DFT results

Compound & Symmetry & System & Theory & Remark & Result \\
\hline
ScHfP2 & I41/amd & - & r2SCAN-L & - & DOS within ~0.2 eV of E_F 0.341 states/eV per atom \\
Sr2Pd & #140 & (100) face, 14.9-Å-thick slab & HISS & doubtful & DOS within ~0.2 eV of E_F 0.358 states/eV per atom \\
MnCo5Ga4 & #123 & - & DFT-r2SCAN & doubtful & DOS within ~0.2 eV of E_F 0.356 states/eV per atom; electron spin polarization in an energy window around E_F 12.71 %; largest on-site spin moment 3.357 Bohr magnetons \\
Ba2SrAg & #160 & - & DFT-HSE06 & - & DOS within ~0.2 eV of E_F 1.073 states/eV per atom; mean Fermi velocity ⟨v_F⟩ 2.619 10⁵ m/s \\
WRuNiSi3 & R3m & (11-20) surface, 7.8 Å film & DFT (LDA) & - & DOS within ~0.2 eV of E_F 0.508 states/eV per atom \\
Y2CuGa & #225 & - & DFT-r2SCAN & - & DOS within ~0.2 eV of E_F 0.621 states/eV per atom; mean Fermi velocity ⟨v_F⟩ 3.233 10⁵ m/s \\
SrMgGa4 & #187 & (11-20) face, 4.4-Å-thick slab & DFT-PBEsol & doubtful & DOS within ~0.2 eV of E_F 0.772 states/eV per atom \\
VMo & - & (001) film, ~12 Å thick ({100} of the parent cubic lattice) & DFT (LDA) & - & DOS within ~0.2 eV of E_F 1.349 states/eV per atom \\